{"formula": "OH-terminated amorphous SiO2 (4.1 OH nm⁻²)", "case": "reaction O-H* + AlEt3 → O-AlEt2* + C2H6 (AlEt3 = triethylaluminium), in-plane cell area 1.45 nm²", "xc": "r2SCAN+rVV10", "remark": "one patch of a glass that a learned potential made; the slab has a lower form", "length of the new Al-O bond in the product [Å]": 1.84}
{"formula": "solid Cu2(C11H23N2O)2 (C11H23N2O has SMILES CC(C)N=C([N-]C(C)C)OC(C)(C)C)", "case": "molecular crystal of Pbca symmetry, primitive cell containing 4 formula units", "xc": "rev-vdW-DF2", "calculated density [g/cm3]": 1.377, "lattice constant along the shortest cell axis [Å]": 10.844, "second-longest unit-cell edge [Å]": 12.846, "longest cell axis length [Å]": 18.205, "wavenumber of the softest optical mode at Γ [cm^-1]": 25}
{"formula": "Cl/Si(001)-(2×1) with ε∥ = −1.5%", "case": "reaction H2(g) + Cl* → H* + HCl(g) (exchange with a surface group; the two bonds swap partners) at a surface Si atom, in-plane supercell area 2.29 nm²", "xc": "transition-state theory on RPBE//r2SCAN+rVV10", "remark": "not checked against measurements", "log10 of the number of barrier crossings per second per free site from the gas at 1 Torr, 400 °C": -14.0, "log10 of the number of barrier crossings per second per free site from the gas at 1 Torr, 600 °C": -9.8, "log10 of the number of barrier crossings per second per free site from the gas at 1 Torr, 800 °C": -7.2, "log10 of the number of barrier crossings per second per free site from the gas at 1 Torr, 1000 °C": -5.3}
{"formula": "amorphous In-Ga oxide (In:Ga = 3:1)", "case": "O atom (neighbours In at 2.11 Å (which has 4 O), In at 2.19 Å (6 O), In at 2.27 Å (6 O), In at 2.45 Å (5 O); 2.59 Å from the defect) at an O vacancy (charge +2; the missing O was bonded to 3 In; nearest metals In at 2.3 Å, In at 2.5 Å, In at 2.6 Å, In at 2.6 Å and Ga at 3.5 Å)", "xc": "HSE06 on r2SCAN geometries", "remark": "such values missed their lab check; a learned potential made the glass", "C_Q(¹⁷O) [MHz]": -4.41, "EFG asymmetry parameter η": 0.45}
{"formula": "amorphous multicomponent oxide with In, Ga and Zn cations in a mole ratio of 1:3:6", "case": "O atom (neighbours Zn at 2.07 Å (which has 4 O), In at 2.10 Å (5 O), Zn at 2.11 Å (5 O), In at 2.12 Å (4 O); 2.76 Å from the defect) at an O vacancy (charge +1; the missing O was bonded to 3 In and 1 Zn; nearest metals In at 2.3 Å, Zn at 2.5 Å, In at 2.5 Å, In at 2.6 Å and In at 3.0 Å)", "xc": "LAK on r2SCAN geometries", "remark": "not checked against measurements; a learned potential made the glass; it may ionize in a larger cell; this form is never the stable one in HSE06", "¹⁷O isotropic hfcc [MHz]": -81.0, "principal ¹⁷O HFCC (smallest in magnitude) [MHz]": -69.0, "principal ¹⁷O hyperfine coupling constant of intermediate magnitude [MHz]": -69.0, "¹⁷O HFC tensor principal value of greatest magnitude [MHz]": -105}
{"formula": "a-In-Ga-O (cation ratio In:Ga = 1:1)", "case": "In atom (bonded to 6 O; 2.74 Å from the defect) at interstitial H (charge +1; as a hydroxyl; nearest metals Ga at 2.5 Å, Ga at 2.7 Å, In at 2.7 Å, In at 2.7 Å and Ga at 2.8 Å)", "xc": "LAK on r2SCAN geometries", "remark": "such values missed their lab check, which had only other elements; a learned potential made the glass", "C_Q (e²qQ/h) of ¹¹⁵In [MHz]": -137}
{"formula": "disordered RuO2 layer on Ru(0001), with 3.8 OH per nm² (a model of ruthenium's native oxide) versus amorphous SiO2 with 4.1 OH per nm²", "case": "initial uptake of MoCl5 after the inhibitor (dimethylamino)trimethylsilane (100 Pa; a full layer wherever it stays), at 10 Pa precursor", "xc": "transition-state theory on r2SCAN+rVV10 (no better than guessing on published processes)", "remark": "this method missed its lab check on sticking probabilities; first steps on ideal surfaces, not a film's selectivity; one patch of a glass that a learned potential made; the limits are for a further step that takes 1 s or no time; the slab has a lower form; this approach missed its lab check on selectivity; uptake on oxidised Ru may be too low", "lower bound of log10 of the oxidized-Ru-to-SiO2 uptake-rate ratio at 250 °C": 2.2, "upper limit of the base-10 logarithm of the uptake rate on oxidised ruthenium relative to SiO2 at 250 °C": 8.9}
{"formula": "cubic zinc-blende GaN with 8.33% of the cations substituted by Dy", "case": "cell and ions relaxed to zero stress, single Ga44Dy4N48 SQS cell", "xc": "HSE06 on r2SCAN+rVV10 geometries", "remark": "not checked against measurements", "relative energy with respect to the wurtzite phase [meV per formula unit]": 30.2}
{"formula": "dissociation of rearranged CoCl2Br⁺ into CoClBr⁺ and Cl in the gas phase", "xc": "ωB97M-V//ωB97X-D3(BJ)", "remark": "not checked against measurements", "dissociation energy at 0 K [eV]": 2.18}
{"formula": "hydrogenated amorphous silicon carbonitride (a-SiCN:H, 39 at.% H, Si36N22C28H54 cell)", "case": "reaction Si-C + NH3 → Si-NH2 + H-C of one molecule with one Si-C bond, at one 1.92 Å Si–C linkage selected for a low-energy saddle point, target Si bonded to 2 N and 2 C, leaving C to 1 H and 3 Si, with Si–C–X angles of 93°, 102° and 146°", "xc": "PBE0-D3(BJ) on r2SCAN+rVV10 geometries", "remark": "the glass is a bond-switching model", "computed Γ-point band gap of the cell before the molecule is introduced [eV]": 5.49, "computed cell bandgap at the Γ point with the molecule adjacent, prior to reaction [eV]": 5.46, "computed E_LUMO − E_HOMO at Γ for the TS cell [eV]": 4.99, "computed Eg(Γ) of the product cell [eV]": 5.46}
{"formula": "wurtzite indium mononitride", "sg": "P6_3mc, hexagonal", "case": "RTA, 300 K", "xc": "PBEsol (partly with r2SCAN force constants) + Boltzmann transport (3- and 4-phonon and isotope scattering)", "remark": "the host's gap nearly or wholly closes in this functional", "frequency below which phonons carry 10% of the heat [THz]": 0.74, "frequency below which phonons carry 50% of the heat [THz]": 2.5, "frequency below which phonons carry 90% of the heat [THz]": 4.6}
{"formula": "adatom on Cu(111)", "case": "reaction Cu* + HCl(g) + CNCH3(g) → CuCl(CNCH3)(g) + 0.5 H2(g) at the added Cu atom (originally bonded to 3 Cu), 1.37 nm² slab cell", "xc": "RPBE//r2SCAN+rVV10", "remark": "not checked against measurements", "net reaction energy per atom removed [eV]": -1.44}